Calculated properties

Crystal & Symmetry & Method & V/N [A^3/atom] \\
\hline
GdNi2P2 & I4/mmm & MACE-MPA-0 (machine-learned potential) & 14.4 \\